Compound	Space group	Case	Functional	Result
Li3PTeSe3	Cm	under biaxial strain of +1.5% in the (100) plane	PBEsol	lowest zone-centre optic mode frequency (negative when imaginary) 34.73 1/cm; average ε∞ 6.132; n∞ (orientational average) 2.476
Pd2ZrMg	Fm-3m	-	SevenNet-0 (machine-learned potential)	lowest zone-centre optic mode frequency (negative when imaginary) 58.77 1/cm